Calculated properties

In₃NiCu (P3m1), on the lattice of PdNiIn3 | GGA-PBEsol | DOS near E_F (about ±0.2 eV) 0.275 states/eV per atom | direction-averaged Drude plasma frequency 5.562 eV | in-plane Drude plasma frequency 5.942 eV | unscreened plasma frequency along c 4.710 eV | ⟨ρλ⟩ (orientational average) 15.75 10⁻¹⁶ Ω m² | bulk resistivity × MFP, basal plane 14.17 10⁻¹⁶ Ω m²
LaCuIn (P63/mmc) | HSE | DOS near E_F (about ±0.2 eV) 0.823 states/eV per atom | Hill shear modulus 26.14 GPa | Hill-averaged Young's modulus 67.96 GPa | single-crystal elastic constant C11 114.3 GPa | single-crystal elastic constant C12 50.14 GPa | single-crystal elastic constant C13 39.34 GPa